DFT results

[SevenNet-0 (machine-learned potential)] trigonal ScInN₂ (#156): Voigt–Reuss–Hill shear modulus = 43.26 GPa, modulus of elasticity (Hill average) = 117.3 GPa, C11 = 210.6 GPa, C12 = 117.7 GPa, C13 = 103.5 GPa, C33 = 163.0 GPa